{"compound": "orthorhombic CuPbSeTe", "space_group": "Amm2, orthorhombic", "method": "optB88-vdW", "remark": "doubtful: it includes the strain energy of another functional's geometry", "enthalpy of formation [eV per atom]": -0.17}